Calculated properties

- rhombohedral AgBi2RuO6 [R3, rhombohedral]: r2SCAN shifted to the HSE06 gap no(589 nm) 3.87, index of refraction along c at a wavelength of 589 nm 3.09
- monoclinic Cu2CdI2Br2 [P2, monoclinic]: r2SCAN+rVV10 shifted to the HSE06 gap real part of the refractive index at 589 nm with the electric field 46° off the a axis 2.23, refractive index n along [010] at λ = 589 nm 2.23, refractive index (589 nm, 44° from c) 2.29
- Rb2MnTeO6 [P-31c]: r2SCAN+U shifted to the HSE06 gap no(589 nm) 2.03, index of refraction along c at a wavelength of 589 nm 1.89
- RbPbTiCl6 [P1]: r2SCAN+U+rVV10 shifted to the HSE06 gap real part of the refractive index at 589 nm with the electric field 15° off the a axis 1.91, refractive index at 589 nm in a direction 51° from the b axis 1.97, refractive index (589 nm, 27° from c) 2.01
- C12H8CoN4 [C2/c]: r2SCAN+rVV10 shifted to the HSE06 gap refractive index n along [010] at λ = 589 nm 1.72, refractive index at 589 nm normal to the ab plane 1.78, refractive index na at 589 nm 2.13
- orthorhombic PbIn2Cl4 [Pbam, orthorhombic]: r2SCAN shifted to the HSE06 gap+SOC refractive index na at 589 nm 2.30, refractive index n along [010] at λ = 589 nm 2.25, index of refraction along c at a wavelength of 589 nm 2.33
- monoclinic NaBa4B10O18BrF2 [P2_1/c, monoclinic]: r2SCAN shifted to the HSE06 gap refractive index n along [010] at λ = 589 nm 1.67, refractive index (589 nm, 5° from c) 1.67, refractive index (589 nm, nearly ⊥ bc plane) 1.68
- trigonal Fr2KAt3 [P-3m1, trigonal]: r2SCAN shifted to the HSE06 gap+SOC no(589 nm) 1.92, index of refraction along c at a wavelength of 589 nm 1.94
- Cs2LiRuCl6 [P-3m1]: r2SCAN+rVV10 shifted to the HSE06 gap no(589 nm) 1.92, index of refraction along c at a wavelength of 589 nm 1.88
- monoclinic CaYbBr4 [C2/m, monoclinic]: r2SCAN+rVV10 shifted to the HSE06 gap refractive index at 589 nm normal to the bc plane 1.76, refractive index n along [010] at λ = 589 nm 1.85, index of refraction along c at a wavelength of 589 nm 1.86
- triclinic BaAg2RuCl8 [P-1, triclinic]: r2SCAN+rVV10 shifted to the HSE06 gap real part of the refractive index at 589 nm with the electric field 14° off the a axis 1.81, refractive index (589 nm, 13° from c) 1.89, refractive index n for 589 nm light polarised nearly perpendicular to (010) 1.92
- orthorhombic Tl2Ni3Se4 [Fmmm, orthorhombic]: r2SCAN shifted to the HSE06 gap refractive index na at 589 nm 4.21, refractive index n along [010] at λ = 589 nm 4.53, index of refraction along c at a wavelength of 589 nm 4.16
- trigonal TlSrLaBr6 [P-31c, trigonal]: r2SCAN shifted to the HSE06 gap+SOC no(589 nm) 1.86, index of refraction along c at a wavelength of 589 nm 1.83
- monoclinic K2CaPaSe4 [P2/m, monoclinic]: r2SCAN+rVV10 shifted to the HSE06 gap refractive index (589 nm, 35° from c) 2.13, refractive index n along [010] at λ = 589 nm 2.25, real part of the refractive index at 589 nm with the electric field 17° off the a axis 2.28
- orthorhombic LiNdP4N8 [Pnma, orthorhombic]: r2SCAN shifted to the HSE06 gap refractive index na at 589 nm 2.10, refractive index n along [010] at λ = 589 nm 2.08, index of refraction along c at a wavelength of 589 nm 2.07
- monoclinic C4H18CaCl2O8 [C2/c, monoclinic]: r2SCAN+rVV10 shifted to the HSE06 gap real part of the refractive index at 589 nm with the electric field 19° off the a axis 1.57, refractive index n along [010] at λ = 589 nm 1.57, refractive index (589 nm, 15° from c) 1.60